Calculated properties

According to DFT-r2SCAN, an H on metal at an O vacancy holding two H (charge +2) in amorphous In-Ga oxide (In:Ga = 1:2) (remark: such values missed their lab check, which had only other elements; a learned potential made the glass; some sites aren't minima in HSE06; some sites include a lasting rearrangement of the glass) has an avg. absolute ²H QCC (C_Q, 8 sites) of 0.068 MHz, a magnitude of the ²H NQCC C_Q, lowest of 8 sites of 0.038 MHz, a max. absolute ²H QCC (C_Q, 8 sites) of 0.092 MHz, a 1σ scatter of absolute ²H C_Q values over 8 sites of 0.017 MHz, a ²H NQCC magnitude abs(C_Q), averaged over the 3 sites where it is bonded to 1 Ga of 0.077 MHz and a ²H NQCC magnitude abs(C_Q), averaged over the 3 sites where it is bonded to 2 Ga of 0.063 MHz.